Simulation summary

Task: estimate the optB88-vdW//r2SCAN+rVV10 result for tetrakis(ethylmethylamido)hafnium adsorbed on a-SiO2 with 4.1 F/nm² (A = 1.45 nm² per cell) (remark: not checked against measurements; one patch of a glass that a learned potential made; the slab has a lower form).
Answer: adsorption energy for molecular (undissociated) adsorption, negative if favourable -1.54 eV

Q: What does rev-vdW-DF2//r2SCAN+rVV10 give for MoO2Cl2 adsorbed on a full inhibitor layer of butanethiol (bound by BuSH → C4H9S* + ½ H2; 5.6 per nm²) on clean (100)-oriented TiN surface (A = 1.78 nm² per cell) (remark: not checked against measurements; the reference layer relaxed to a lower form)?
A: The adsorption energy for molecular (undissociated) adsorption, negative if favourable is -0.32 eV.

Q: What does HSE06-D3(BJ)//r2SCAN+rVV10 give for tris(cyclopentadienyl)lanthanum adsorbed on a full inhibitor layer of butanethiol (bound by BuSH + OH* → C4H9S* + H2O; 3.3 per nm²) on amorphous HfO2 with 6.7 OH per nm² (1.19 nm² cell) (remark: not checked against measurements; includes a rearrangement of the surface; one patch of a glass that a learned potential made)?
A: The adsorption energy for molecular (undissociated) adsorption, negative if favourable is -1.20 eV.

Task: estimate the rev-vdW-DF2//r2SCAN+rVV10 result for MoO2Cl2 adsorbed on a full inhibitor layer of acetylacetone (enol) (bound by Hacac + OH* → C5H7O2* + H2O; 2.8 per nm²) on w-CoO(0001) with a bridging OH density of 5.7 × 10¹⁴ cm⁻² (Co native oxide model) (A = 1.40 nm² per cell) (remark: not checked against measurements; includes a rearrangement of the surface; this method nearly closes the oxide's gap).
Answer: adsorption energy for molecular (undissociated) adsorption, negative if favourable -2.30 eV

Q: What does r2SCAN+rVV10 give for (2,4-dimethylpentadienyl)(ethylcyclopentadienyl)ruthenium adsorbed on a full inhibitor layer of butanethiol (bound by BuSH → C4H9S* + ½ H2; 6.1 per nm²), less one molecule per cell, on clean (111) facet of Cu (A = 1.48 nm² per cell) (remark: not checked against measurements)?
A: The adsorption energy for molecular (undissociated) adsorption, negative if favourable is -0.64 eV.

Task: estimate the optB88-vdW//r2SCAN+rVV10 result for bis(ethylcyclopentadienyl)ruthenium adsorbed on a full inhibitor layer of butylphosphonic acid (bound by BuPO3H2 + OH* → PC4H10O3* + H2O; 3.4 per nm²), less one molecule per cell, on amorphous MoO3 with an OH density of 4.1 nm⁻², as a model of native Mo oxide (A = 1.46 nm² per cell) (remark: not checked against measurements; may be too low, as electrons probably enter the slab's coarsely sampled conduction band; one patch of a glass that a learned potential made; the reference layer relaxed to a lower form).
Answer: adsorption energy for molecular (undissociated) adsorption, negative if favourable -1.38 eV

Q: What does optB88-vdW//r2SCAN+rVV10 give for tris(tert-butoxy)(hydroxy)silane adsorbed on a full inhibitor layer of aniline (bound by aniline → C6H6N* + ½ H2; 1.9 per nm²) on clean (0001) facet of Ru (A = 1.57 nm² per cell) (remark: not checked against measurements)?
A: The adsorption energy for molecular (undissociated) adsorption, negative if favourable is -1.72 eV.

Task: estimate the r2SCAN+rVV10 result for HfCl4 adsorbed on a full inhibitor layer of trimethoxy(propyl)silane (bound by Si(nPr)(OMe)3 + H* → SiC5H13O2* + CH4O; 2.0 per nm²) on amorphous WO3 surface bearing 4.1 OH groups per square nanometer, a model of the native oxide on W metal (A = 1.46 nm² per cell) (remark: not checked against measurements; one patch of a glass that a learned potential made).
Answer: adsorption energy for molecular (undissociated) adsorption, negative if favourable -0.99 eV

Q: What does optB88-vdW//r2SCAN+rVV10 give for (tert-butyl)phosphine adsorbed on Cl-terminated Si0.5Ge0.5(100)-(2×1) (one Cl per dimer atom) (A = 1.22 nm² per cell) (remark: not checked against measurements; a lower, reacted state exists; one random arrangement of the alloy)?
A: The adsorption energy for molecular (undissociated) adsorption, negative if favourable is -0.44 eV.

Q: What does optB88-vdW//r2SCAN+rVV10 give for tricarbonyl(trimethylenemethane)ruthenium adsorbed on Co(0001)-(1×1)-H with H in fcc sites (A = 0.84 nm² per cell) (remark: not checked against measurements)?
A: The adsorption energy for molecular (undissociated) adsorption, negative if favourable is -0.58 eV.

Task: estimate the r2SCAN+rVV10 result for tricarbonyl(2,3-dimethylbutadiene)ruthenium adsorbed on β-Si3N4(0001) with 6.0 Cl and 6.0 NH per nm² (1.50 nm² cell) (remark: not checked against measurements).
Answer: adsorption energy for molecular (undissociated) adsorption, negative if favourable -0.48 eV

Q: What does ωB97M-V//r2SCAN+rVV10 give for bis(cyclopentadienyl)ruthenium adsorbed on Si(100)(2×1) saturated with one OH/H pair per dimer (all OH on one side of the row) (A = 1.18 nm² per cell) (remark: not checked against measurements)?
A: The adsorption energy for molecular (undissociated) adsorption, negative if favourable is -0.91 eV.

Q: What does RPBE//r2SCAN+rVV10 give for MoOCl4 adsorbed on W(110)-(2×1)-O (0.5 ML, threefold hollow sites) (A = 1.13 nm² per cell) (remark: not checked against measurements; a structure isn't fully relaxed; includes a rearrangement of the surface)?
A: The adsorption energy for molecular (undissociated) adsorption, negative if favourable is -0.16 eV.

Task: estimate the optB88-vdW//r2SCAN+rVV10 result for bis(acetylacetonato)dicarbonylruthenium adsorbed on clean (111) facet of Pt (A = 1.67 nm² per cell) (remark: not checked against measurements; its electronic state is in doubt; the adsorbed molecule has a nearly broken bond).
Answer: adsorption energy for molecular (undissociated) adsorption, negative if favourable -2.33 eV

Task: estimate the rev-vdW-DF2//r2SCAN+rVV10 result for tris(acetylacetonato)ruthenium adsorbed on amorphous Al2O3 with 7.2 OH per nm² (2.22 nm² cell) (remark: not checked against measurements; a lower, reacted state exists; one patch of a glass that a learned potential made; the slab has a lower form).
Answer: adsorption energy for molecular (undissociated) adsorption, negative if favourable -1.42 eV

Task: estimate the r2SCAN+rVV10 result for tetrakis(dimethylamido)zirconium adsorbed on disordered RuO2 layer on Ru(0001), with 3.8 OH per nm² (a model of ruthenium's native oxide) (1.57 nm² cell) (remark: not checked against measurements; includes a change of the surface's moments; includes a rearrangement of the surface; one patch of a glass that a learned potential made).
Answer: adsorption energy for molecular (undissociated) adsorption, negative if favourable -3.88 eV

Q: What does r2SCAN+rVV10 give for diethylzinc adsorbed on a full inhibitor layer of butanethiol (bound by BuSH → C4H9S* + ½ H2; 5.9 per nm²), less one molecule per cell, on clean (110) facet of Mo (A = 1.54 nm² per cell) (remark: not checked against measurements)?
A: The adsorption energy for molecular (undissociated) adsorption, negative if favourable is -0.37 eV.

Q: What does r2SCAN+rVV10 give for tetrakis(dimethylamido)hafnium adsorbed on a full inhibitor layer of 3-hexyne (bound by hexyne → C6H9* + ½ H2; 3.2 per nm²) on bare cubic TaN(100), distorted (A = 1.54 nm² per cell) (remark: not checked against measurements; its electronic state is in doubt; the ideal slab's distortion is peculiar to this cell)?
A: The adsorption energy for molecular (undissociated) adsorption, negative if favourable is -0.81 eV.

Task: estimate the rev-vdW-DF2//r2SCAN+rVV10 result for H2 adsorbed on AlN(0001), with NH2 on three in four of the top Al atoms and NH3 on the rest, carrying the product of Ru(C6H6)(chd) → Ru(C6H6)* + chd (A = 1.00 nm² per cell) (remark: not checked against measurements; its electronic state is in doubt; the polar slab has an unscreened field; the precursor's own reaction is doubtful; the reference surface relaxed to a lower form).
Answer: adsorption energy for molecular (undissociated) adsorption, negative if favourable -0.07 eV